Simulation summary

Task: estimate the r2SCAN result for Y2W2O7 (R3m).
Answer: width of the hyperbolic energy window 0.00 eV, metric chroma (C*) 2, CIE 1976 lightness (L*) 44, red–green coordinate a* 1, b* 1.9 and minimum principal-axis plasma energy ħω_p,min 0.15 eV